DFT results

Ge–H bond oxidation in GeH2(GeH3)-H (germanium cluster model) by aqueous H2O2, +3 explicit H2O, 1 M etchant, 1-step oxidation
functional: ωB97M-V/SMD//B3LYP-D4
remark: this method missed its lab check
electronic energy change on forming the reactant complex from the isolated reactants: -18.8 kJ/mol
electronic energy of the product complex relative to the isolated reactants: -392.4 kJ/mol

OH-terminated a-MoO3 (4.1 OH/nm²) as a model for molybdenum native oxide, HfCl4 adsorbed on a full inhibitor layer of aniline (bound by aniline + OH* → C6H6N* + H2O; 2.7 per nm²), at a gas pressure of 10 Pa, in a 1.46 nm² simulation cell
functional: transition-state theory on HSE06-D3(BJ)//r2SCAN+rVV10
remark: not checked against measurements; one patch of a glass that a learned potential made; with estimated vibrations
log10(equilibrium coverage) of the molecularly adsorbed species at 250 °C, as a fraction of sites and with reactions neglected: -0.7

fluorinated monoclinic HfO2(-111) surface with 18.3 F atoms per nm², one impact of a neutral 5 eV F atom, incident along the normal, on a line that passes 1.14 Å from F 1.0 Å above the top and 1.30 Å from Hf 0.5 Å below the top, slab at 0 K, at the moment of the greatest force on the projectile
functional: RPBE on r2SCAN geometries
remark: not checked against measurements; one trajectory, not a mean
relative potential energy (reference: substrate at rest, projectile far from the surface): 1.47 eV

CF on Ru(0001) precovered with 0.25 ML O in hcp sites, (2×2) cell, coverage 0.99 per nm², reacted: split into CO (with O from the surface, on Ru) and F (on Ru), 1 C-F bond opened
functional: r2SCAN+rVV10
remark: not checked against measurements; other products may be lower
reactive adsorption energy from the gas (negative if exothermic): -5.63 eV

an interstitial H2 molecule in amorphous In-Ga oxide (In:Ga = 1:2), mean over sites beside voids
functional: HSE06 + transition-state theory with r2SCAN prefactors
remark: a learned potential made the glass; not checked against measurements
log10 of the per-second rate, lowest barrier, for H2 → metal-site H + hydroxyl at charge 0 and 100 °C: 3.5
log10 of the per-second rate, lowest barrier, for H2 → metal-site H + hydroxyl at charge 0 and 250 °C: 6.0
log10 of the per-second rate, lowest barrier, for H2 → metal-site H + hydroxyl at charge 0 and 400 °C: 7.4

an isolated pair of neutral Br and Cs atoms, lowest electronic state found
functional: scalar-relativistic r2SCAN
HOMO eigenvalue at an interatomic distance of 1.3 Å: -2.63 eV
HOMO eigenvalue at an interatomic distance of 1.4 Å: -2.22 eV
HOMO eigenvalue at an interatomic distance of 1.5 Å: -2.62 eV
HOMO eigenvalue at an interatomic distance of 1.6 Å: -2.58 eV
HOMO eigenvalue at an interatomic distance of 1.8 Å: -2.56 eV
HOMO eigenvalue at an interatomic distance of 2 Å: -3.36 eV

a-In–Ga–Zn–O with cation ratio In:Ga:Zn = 1:1:2, In atom (bonded to 5 O; 2.16 Å from the defect) at an O vacancy (charge 0; the missing O was bonded to 2 In and 2 Zn; nearest metals Zn at 1.7 Å, In at 2.2 Å, In at 2.6 Å, Zn at 3.0 Å and Ga at 3.1 Å)
functional: DFT (r2SCAN)
remark: not checked against measurements; a learned potential made the glass; with the core hole its sign may differ
initial-state In 1s binding energy relative to the average for indium in the defect-free film: 0.63 eV
initial-state In 1s core-level binding energy shift relative to the same atom in the defect-free structure: 0.82 eV

single copper adatom on rhodium (111) subjected to 3% in-plane biaxial compression
functional: transition-state theory on RPBE with PBEsol's prefactor
remark: not checked against measurements
jump rate per path along the easiest diffusion direction at 25 °C: 5.5e+10 s⁻¹

OH-terminated amorphous Al2O3 (7.2 OH nm⁻²), reaction O-[C3H9Si]* + MoO2Cl2 → O-MoO2Cl* + [C3H9Si]Cl at a full inhibitor layer of chlorotrimethylsilane (bound by SiMe3Cl + H* → SiC3H9* + HCl; 2.7 per nm²), less one molecule per cell,, at a gas pressure of 10 Pa, in a 1.11 nm² simulation cell
functional: transition-state theory on rev-vdW-DF2//r2SCAN+rVV10
remark: not checked against measurements; one patch of a glass that a learned potential made; the slab has a lower form; with estimated vibrations
log10 of the net turnover frequency in s⁻¹ at 250 °C, neglecting competing reactions: -5.5
log10 of the net turnover frequency in s⁻¹ at 400 °C, neglecting competing reactions: -4.7
log10 of the net turnover frequency in s⁻¹ at 550 °C, neglecting competing reactions: -4.1

the gas-phase dissociative electron attachment e⁻ + Ga(OAc)2 → Ga(OAc) + OAc⁻
functional: r2SCAN-D4//ωB97X-D3(BJ)
remark: not checked against measurements
thermochemical onset at 0 K: -0.62 eV

reaction cyclo[C(CH3)N(CH3)SiHN(CH3)]* → SiHN(C(CH3)(NCH3))(CH3)* on Ir(111)
functional: rev-vdW-DF2
remark: this method missed its lab check
activation barrier relative to the adsorbed reactant: 0.82 eV

the aqueous cleavage of the Si-N bond of Si(NH2)2(OH)-NHSiH3 (a cluster model of silicon nitride) by NH3, 3 further explicit waters, etchant at 1 mol/L, associative path
functional: LC-ωPBE-D3(BJ)/SMD//B3LYP-D4
remark: this method missed its lab check
ΔG(separated reactants → reactant complex) at 25 °C: 15.4 kJ/mol
first transition-state free energy referenced to the reactants at infinite separation (silicon–nitrogen bond formation, 25 °C): 52.4 kJ/mol
ΔG of the first intermediate (adduct) vs. separated reactants at 25 °C: 45.9 kJ/mol
TS2 free energy referenced to the free reactants (H-transfer step, T = 25 °C): 84.3 kJ/mol
relative Gibbs energy of the adduct INT2 (25 °C, separated reactants as zero): 84.2 kJ/mol
G(INT3, adduct) − G(separated reactants) at 25 °C: 69.9 kJ/mol

N_O in a-InGaZnO4 (cooling rate 270 K/ps), O site coordinated by one Ga (1.90 Å), two Zn (1.98, 2.05 Å) and one In (2.19 Å) in the pristine host
functional: HISS
remark: a learned potential made the glass; not checked against measurements, and a related check on crystals missed; one site in one model
(+/-) CTL below the CBM: 1.19 eV
(+/-) CTL above the VBM: 2.38 eV

a C dangling bond (backed by three Si, a C adatom on the hollow site) near the interface of SiO2 on the polar faces of 4H-SiC (model 4), 0.5 Å into the amorphous SiO2 from interface 1, the Si face, (0001), of 4H-SiC against SiO2, total charge 0, reaction: C• + H2 → C-H + H
functional: LC-ωPBE + transition-state theory with a kT/h prefactor
remark: one path at one site in one model; the released atom ends up bonded, not free; the same calculation in HSE06 missed its lab check
log10(k_forward [s⁻¹]), ZPE included, at 125 °C: 7.3
log10(k_forward [s⁻¹]), ZPE included, at 400 °C: 9.8
common logarithm of the zero-point-corrected back-reaction rate in s⁻¹ at 125 °C: -23.5
common logarithm of the zero-point-corrected back-reaction rate in s⁻¹ at 400 °C: -8.4

non-crystalline In2O3, O atom (of those within 4 Å) whose 1s level changes most at an O vacancy (charge 0)
functional: r2SCAN with a full core hole
remark: such values missed their lab check; a learned potential made the glass; most sites may ionize in a larger cell; some sites aren't minima in HSE06; some sites include a lasting rearrangement of the glass
O K-edge XAS centroid (528–548 eV, 1 eV broadening, calibrated to the measured ZnO peak, averaged over 12 sites): 538.13 eV
lowest O K-edge XAS centroid among 12 sites (528–548 eV window, 1 eV broadening, aligned to the experimental peak of ZnO): 537.64 eV
O K-edge absorption centroid (528–548 eV, 1 eV broadening, calibrated to the measured ZnO peak, maximum over 12 sites): 538.59 eV
1-standard-deviation spread in the center of gravity of the O K-edge absorption spectrum over 12 sites: 0.27 eV
mean O K-edge centroid energy for O bonded to 3 In (5 sites, 528–548 eV window, 1 eV broadening, calibrated against the experimental ZnO peak): 538.17 eV
mean O K-edge centroid energy for O bonded to 4 In (7 sites, 528–548 eV window, 1 eV broadening, calibrated against the experimental ZnO peak): 538.11 eV

aqueous species Bi(NH3)6(H2O)³⁺, capped octahedral, singlet
functional: B3LYP-D4/C-PCM with no outer waters
shortest bond length from Bi to ammonia: 2.486 Å
longest bond length from Bi to ammonia: 2.622 Å
Bi–OH₂ distance: 2.759 Å

aluminium [Fm-3m], O atoms dispersed at random in the lattice interstices, 5.8 defects per 100 lattice sites, static lattice, directionally averaged
functional: PBEsol + Kubo-Greenwood
remark: not checked against measurements
ρ0: 16.6 μΩ·cm
specific residual resistivity of the defects ρ0/c: 2.9 μΩ cm per % of sites

amorphous GaZnO_x (Ga/Zn = 2/1), O atom (bonded to 2 Ga and 1 Zn; 2.46 Å from the defect) at an O vacancy (charge +2; the missing O was bonded to 3 Ga; nearest metals Ga at 2.4 Å, Ga at 2.5 Å, Ga at 2.6 Å, Ga at 2.8 Å and Zn at 3.0 Å)
functional: HSE06 on r2SCAN geometries
remark: such values missed their lab check; a learned potential made the glass; includes a lasting rearrangement of the glass
nuclear quadrupole coupling constant C_Q of ¹⁷O: 5.11 MHz

SiCl2CH3 adsorbed on Si-terminated ZrSi2(021) (axes c < a < b)
functional: rev-vdW-DF2
sum of net atomic Bader charges over the adsorbate: -0.32 e
ΔΦ upon adsorption (1 adsorbate per 0.92 nm²): -0.31 eV
wavenumber of the stiffest harmonic adsorbate mode: 3023 1/cm

Gd- and Ta-codoped o-HfO2 (Pca2₁), Gd at 12.5% and Ta at 12.5% of the cation sublattice, fully relaxed, one Hf24Gd4Ta4O64 SQS, uniform switching through the tetragonal P4_2/nmc structure
functional: DFT (PBEsol)
remark: not checked against measurements
activation barrier for ferroelectric switching: 49.7 meV per formula unit
ΔE(reversed − initial), same dopant site occupancy: -3.3 meV per formula unit
half the switched polarization along c: 53.3 μC/cm2

Pbca ZrO2 with 3.12% Sn cation-site substitution and 1.56% uncompensated O-site vacancies, unstressed, disorder represented by a single Zr31SnO63 quasirandom cell
functional: r2SCAN+rVV10
remark: not checked against measurements
shortest cell edge in the pseudocubic setting: 5.021 Å
intermediate pseudocubic lattice constant: 5.096 Å
long-axis lattice parameter of the pseudocubic cell: 5.268 Å

otherwise H-covered Ge(001) with a (2×1) reconstruction, reaction SiH4(g) → SiH3* + H* (dissociative adsorption) at the two atoms of one dimer (bare Ge and bare Ge), cell cross-section 2.56 nm² parallel to the surface
functional: HSE06-D3(BJ)//r2SCAN+rVV10 with a ωB97M-V cluster correction
remark: r2SCAN+rVV10 missed its lab check on barriers
transition-state energy relative to the adsorbed state: 0.80 eV
transition-state energy relative to the separated reactants: 0.37 eV
reverse reaction barrier: 2.14 eV
overall energy barrier (largest rise from any state to a later one): 0.80 eV

aluminum substituting for gallium together with added fluorine near the amorphous Al2O3/amorphous InGaZnO4 interface, distance from interface 1 into the amorphous InGaZnO4: 0.4 Å
functional: HISS
remark: one site in one model; a metastable level in HSE06; includes a wider rearrangement of the stack; the same calculation in HSE06 missed its lab check
(0/-1) charge transition level above the a-InGaZnO4 VBM: 1.13 eV

[TaOCl(OH)4]²⁻ dianion in the aqueous phase, octahedral structure, 2S + 1 = 1
functional: B3LYP-D4/C-PCM with 12 explicit outer waters
average Ta–Cl bond length: 2.919 Å
average Ta–O(oxo) bond length: 1.780 Å
mean Ta–OH bond distance: 2.021 Å
number of solute–outer water hydrogen bonds with the solute as donor: 3
number of solute–outer water hydrogen bonds with the solute as acceptor: 10